- adsorbate-free Si(001)-(2×1), reaction SiH3Cl(g) → SiH3* + Cl* (dissociative adsorption; the two halves go to facing atoms of two dimer rows) at whichever two nearby dimer atoms give the lowest path (bare Si and bare Si), surface supercell of 2.36 nm²: RPBE//r2SCAN+rVV10 (remark: not checked against measurements; a state with two lone dangling bonds may have a lower, spin-polarized form) reaction energy (from the separated reactants to the product) -1.20 eV